First-principles data

Compound  Symmetry  System  Theory  Minimum W–W distance at maximum stress among atoms that are neighbors in the unstrained crystal [Å]  max. W-W interatomic distance at max. stress (zero-strain neighbor list) [Å]
cubic W  No. 229  sheared along [-1-11] on (123), cell otherwise free to relax  r2SCAN  2.66  3.46